DFT results

formula; system; method; remark; equilibrium charge state for E_F = E_VBM of 4H-SiC [e]; stable charge state at the CBM of 4H-SiC [e]
C-site N near the boundary between SiO2 and polar-face 4H-SiC; 3.9 Å into the 4H-SiC from interface 1, the Si face, (0001), of 4H-SiC against SiO2; HISS; "one site in one model; shallow levels aren't counted"; 1; -1